[r²SCAN] Tc3Ti5 (001) surface (space group No. 123): surface energy = 1.61 J/m2
[r2SCAN+rVV10 with independent particles and HSE06's gap, at long wavelengths] Cu2MgSiSeS3 (space group Pmn21): long-wave birefringence by independent particles = 0.088, long-wave refractive index by independent particles = 2.44
[r2SCAN with the gap of HSE06, with independent particles] FeSi-type RuSi (space group P213): highest principal long-wave refractive index = 5.20, energy of the single oscillator that stands for its dispersion = 1.6 eV
[HSEsol] CdSnTe4Tl2 (space group No. 121): net magnetic moment = 0.00 μB/atom
[r2SCAN+rVV10] Bi2La4Sn (space group No. 122): ratio of the second-greatest to the greatest of the three principal plasma energies = 1, share of sunlight that a flat surface absorbs = 57 %, transmittance of daylight through a film 200 nm thick = 0.00 %, plasmonic quality −ε1/ε2 at 555 nm = 0.00, reflectance at 555 nm = 38 %, contrast of the reflectance between polarisations at 555 nm = 3 points
[r2SCAN+rVV10] CdBeTe2 (space group I-42d): net magnetic moment = 0.00 μB/atom
[Boltzmann equation in r2SCAN, with Mg's mass set to 300] GeMg2P4Sn (space group No. 82), temperature: 300, mass of: Mg, mass: 300.0: mean lattice thermal conductivity at 300 K by the Boltzmann equation in r2SCAN, with one element's mass changed = 11.36 W/(m K), lattice thermal conductivity in its best direction at 300 K by the Boltzmann equation in r2SCAN, with one element's mass changed = 11.65 W/(m K), lattice thermal conductivity in its worst direction at 300 K by the Boltzmann equation in r2SCAN, with one element's mass changed = 10.77 W/(m K), ratio of the best direction's lattice thermal conductivity to the worst's at 300 K by the Boltzmann equation in r2SCAN, with one element's mass changed = 1.08, mean lattice thermal conductivity with one isotope of each element at 300 K by the Boltzmann equation in r2SCAN, with one element's mass changed = 13.03 W/(m K), mean width of the phonons, as a share of their frequency, at 300 K by the Boltzmann equation in r2SCAN, with one element's mass changed = 0.47 %
[the bands' velocities (r2SCAN, with PBEsol's spin-orbit correction)] Ag2Pd5Th (space group No. 139): plasma energy in r2SCAN = 2.81 eV
[GGA-PBEsol] Pd6Sn4Sr (space group No. 187): bulk modulus = 121 GPa
[r²SCAN] O3SnZr (space group No. 167): net magnetic moment = 0.00 μB/atom
[AMSET without the carriers' screening of phonons (r2SCAN's bands fitted to HSE06's, with spin-orbit coupling)] AlCuHg2Te4 (space group No. 82), temperature: 900, bands: hse06, carriers: holes, doping: 19: mobility of holes at 900 K by AMSET = 21 cm²/(V s), mobility of holes at 900 K by AMSET along the second-best axis = 20 cm²/(V s), share of polar phonons in the pure crystal's scattering of holes at 900 K = 94 %, rate at which polar phonons scatter holes in the pure crystal at 900 K = 144.5 per ps, mobility with 10¹⁹ holes per cm³ at 900 K by AMSET = 20 cm²/(V s), conductivity with 10¹⁹ holes per cm³ at 900 K by AMSET = 32 S/cm
[r²SCAN] Ge3Y2 (space group No. 71): net magnetic moment = 0.00 μB/atom
[HSE] Bi2MnScO6 (space group P-1): calculated least direct gap = 2.95 eV
[HSE] beta-AgVO3 (space group Cm): net magnetic moment = 0.00 μB/atom
[HSE06+D3] FeOCl-type titanium nitride bromide: calculated least direct gap = 1.60 eV, density = 4.50 g/cm³, energy above competing phases = 8 meV/atom
[r2SCAN+rVV10] CdHg2Se3 (space group No. 44): net magnetic moment = 0.00 μB/atom